Calculated properties

[PET-OMat-S (machine-learned potential)] Hf2Cu2Si2AsP [P4mm]: elastic constant C44 = 73.06 GPa, Poisson's ratio (Hill average) = 0.274, longitudinal speed of sound in a polycrystal = 5.077 km/s, transverse speed of sound in a polycrystal = 2.833 km/s, elastic Debye temperature = 375.9 K